crystal  symmetry  functional  volume [Å^3/atom]
rhombohedral ordered Ga0.4Al0.6P0.4Sb0.6  #160  DFT (r2SCAN)  25